Calculated properties

## monoclinic Ru2PtNi intermetallic (P2/m), P = 12 GPa
rev-vdW-DF2 results
computed bandgap: 0.00 eV

## trigonal silver mercury titanium oxide (Ag2HgTiO4) (P-3m1)
DFT (LDA) results
DOS near EF (about ±0.2 eV): 0.946 states/eV per atom